Compound & Symmetry & Method & Result \\
\hline
CaCu$_3$Ga$_2$Ru$_2$O$_{12}$ & C2/m, No. 12 & DFT-r2SCAN & calculated direct gap E$_g$^dir 0.15 eV \\
Mg$_4$CuAg$_3$ & P4/mmm, No. 123 & DFT-r2SCAN & colour parameter L* 91; color coordinate a* -5; yellowness (b*) -3; colour coordinate C* (CIELAB) 6 \\
CdBeTe$_2$ & Cm, No. 8 & r2SCAN+rVV10 & average net Bader charge per Cd atom 0.58 e; average net Bader charge per Be atom 1.55 e; average net Bader charge per Te atom -1.07 e \\
cubic Cs$_{2}$I$_{6}$Pd & Fm-3m & r2SCAN+rVV10 & formation energy from the elements -0.94 eV/atom \\
SrCa2ZnF8 & P2/m & DFT-r2SCAN & 3d-projected electron count per Zn site in the occupied bands 10; band center ε_3d − E$_{VBM}$ of occupied Zn states -2.78 eV; 2p-projected electron count per F site in the occupied bands 5.8; band center ε_2p − E$_{VBM}$ of occupied F states -1.65 eV \\
ZrNb2B4 & Immm & DFT-r2SCAN & Zr 4d partial density of states at the Fermi level per eV per Zr atom 0.14; Nb 4d partial density of states at the Fermi level per eV per Nb atom 0.33; B 2p partial density of states at the Fermi level per eV per B atom 0.046 \\
Tl$_2$GeCl$_4$ & I4/mmm, No. 139 & DFT-HSE06 & calculated direct gap E$_g$^dir 1.95 eV; calculated SOC-corrected band gap 1.87 eV; calculated min. direct gap (incl. SOC) 1.87 eV \\
Tb$_3$NS$_3$ & Pnma, No. 62 & DFT-r2SCAN & Tb–N nearest-neighbor distance 2.18 Å; Tb–S nearest-neighbor distance 2.72 Å \\